Computed values

Hf4CN (I41md), (100) surface, 11.3 Å film; PBEsol; electron work function 3.54 eV
Co4V2Si3Ge (Amm2); HSE06 (remark: doubtful: the cells may be in different spin or electronic states, so their differences needn't come from the stated change); DOS within ~0.4 eV of EF 0.217 states/eV per atom; electron spin polarization in an energy window around EF -58.27 %; largest on-site spin moment 2.329 μB; excess enthalpy over a mechanical mixture of I4/mmm Co2VSi2 and I4/mmm Co2VGe2 -76.83 meV/atom
orthorhombic Mg5Sb (Cmmm); MACE-MPA-0 (machine-learned potential); bulk modulus 46 GPa
trigonal PtAg2 (P-3m1), (10-11) face, 11.4 Å film; r2SCAN; average nearest-neighbour interatomic distance 2.759 Å; film thickness measured between the outermost atomic centers 10.88 Å; shortest interatomic contact 2.683 Å